crystal  system  theory  zero-point vibrational contribution to ΔE_ads in the pre-reaction state [eV]
H-covered AlN(0001)  reaction GaCH3(g) + H* → GaH(CH3)* (insertion in a surface bond) at a surface Al atom, H on three top atoms in four, 1.00 nm² cell  r2SCAN+rVV10  0.11